First-principles data

Q: What does WC give for a (10-10)-oriented surface of CaSn2Te3 (space group P-3m1, trigonal) (7.7 Å film)?
A: The theoretical lowest direct band-gap energy E_dir is 0.524 eV.

Task: estimate the HSEsol result for YPdAu4 (space group R3m, rhombohedral).
Answer: mean density of states in a window of roughly ±0.4 eV centred on E_F 0.365 states/eV per atom

Task: estimate the MACE-MPA-0 (machine-learned potential) result for a (101)-oriented surface of ZrW4Mo5 (space group P4/mmm, tetragonal) (6.2 Å film).
Answer: E_surf 3.29 J/m²

Task: estimate the PBEsol result for the (110) surface of Cs2KCrBr6 (space group Fm-3m) (7.9 Å film).
Answer: largest atomic spin magnetic moment 2.834 μ_B

Task: estimate the PBE0 result for an aluminum atom occupying a boron lattice site (Al(B)) (site 1 of 2) in boron disulfide (space group P2_1/c, monoclinic) (1 in 16).
Answer: theoretical width of the largest electronic gap close to E_F 3.772 eV and theoretical highest occupied to lowest unoccupied eigenvalue gap 3.772 eV

Q: What does PBEsol give for the (10-10) surface of CrIr5 (space group P-62m) (12.2 Å film)?
A: The E_surf is 3.74 J/m².

Q: What does WC give for the (110) surface of RbTlO (space group C2/m) (10.6 Å film)?
A: The theoretical E_g is 1.38 eV.

Task: estimate the r²SCAN result for a neutral Mg vacancy in CaMg2Au2 (space group P4/mmm) (30-atom cell).
Answer: mean density of states in a window of roughly ±0.4 eV centred on E_F 0.426 states/eV per atom

Q: What does GAM give for SrYSb (space group I4/mmm, tetragonal)?
A: The elastic constant C33 is 59.52 GPa, the elastic constant C44 is 18.74 GPa and the ν (Hill average) is 0.252.

Q: What does HSE06 give for a (110)-oriented surface of Pt3Cu (space group P4/mmm, tetragonal) (9.7 Å film) (remark: doubtful: it includes the strain energy of another functional's geometry)?
A: The E_surf is 1.92 J/m².

Q: What does PBEsol give for the (010) surface of Ir3Zn2Ga (space group Cmmm) (6.4 Å film)?
A: The mean density of states in a window of roughly ±0.2 eV centred on E_F is 0.824 states/eV per atom.

Task: estimate the r²SCAN result for the (100) surface of RbICl (space group P-1) (13.7 Å film).
Answer: VBM depth below vacuum 5.57 eV

Task: estimate the MS0 result for K2SBr5Cl (space group I4mm, tetragonal) (remark: doubtful: the cell and its end members may not have kept one structure).
Answer: mixing energy relative to K2SCl6 and K2SBr6 in the Fm-3m structure 3.243 meV atom⁻¹

Task: estimate the PBEsol result for a (110)-oriented surface of Sc3Zr (space group P4/mmm, tetragonal) (6.8 Å film).
Answer: mean density of states in a window of roughly ±0.2 eV centred on E_F 2.204 states/eV per atom

Task: estimate the r2SCAN+SOC result for the (101) surface of PtPd3Au2 (space group P4/mmm) (13.6 Å film).
Answer: E_vac − E_F 5.09 eV

Q: What does r2SCAN+SOC give for Hf6Al2N (space group Fm-3m) (remark: doubtful: it includes the strain energy of another functional's geometry)?
A: The formation energy is -0.60 eV atom⁻¹.

Task: estimate the r²SCAN result for the (110) surface of TaNbWRu (space group F-43m) (6.7 Å film).
Answer: E_surf 3.04 J/m²

Q: What does PET-OMat-S (machine-learned potential) give for Ag2Au2Sn (space group Cm, monoclinic)?
A: The shear modulus (VRH average) is 13.18 GPa, the E_VRH is 37.62 GPa, the mixing energy relative to Ag4Sn and Au4Sn in the I4/m structure is -35.24 meV atom⁻¹, the ν (Hill average) is 0.428, the longitudinal sound speed in the polycrystalline material is 2.868 km s⁻¹ and the shear sound speed (polycrystalline) is 1.020 km s⁻¹.

Q: What does MACE-MPA-0 (machine-learned potential) give for a (11-20)-oriented surface of MnPbTeO6 (space group P312, trigonal) (7.7 Å film) (remark: not the ground state)?
A: The E_surf is 0.91 J/m².

Task: estimate the SevenNet-l3i5+D3(BJ) (machine-learned potential) result for Cs2NiCl5 (space group I4mm, tetragonal).
Answer: shear modulus (VRH average) 4.77 GPa, E_VRH 12.70 GPa, elastic constant C11 17.75 GPa, elastic constant C12 7.28 GPa, elastic constant C13 10.98 GPa and elastic constant C33 19.75 GPa

Task: estimate the HSE06 result for a neutral As vacancy (site 2 of 2) in Ga6AlP5As2 (space group Cm) (42-atom cell).
Answer: theoretical width of the largest electronic gap close to E_F 0.913 eV, theoretical highest occupied to lowest unoccupied eigenvalue gap 0.545 eV, net spin magnetization integrated over the cell 1 μ_B and largest atomic spin magnetic moment 0.187 μ_B

Task: estimate the PBEsol result for a neutral vacant zinc site (Va(Zn)) in LaZnSi (space group P6_3/mmc, hexagonal) (24-atom cell).
Answer: mean density of states in a window of roughly ±0.4 eV centred on E_F 0.658 states/eV per atom

Task: estimate the HSE06 result for the (001) surface of CsAlTe2 (space group C2/c) (11.9 Å film).
Answer: VBM depth below vacuum 5.41 eV

Q: What does r²SCAN give for a neutral vacant silver site (Va(Ag)) (14-fold site) in Sc5Ag4Al (space group P4/mmm, tetragonal) (40-atom cell)?
A: The mean outward relaxation of the nearest neighbours around the defect is -0.050 Å and the maximum host-atom displacement Δr_max is 0.137 Å.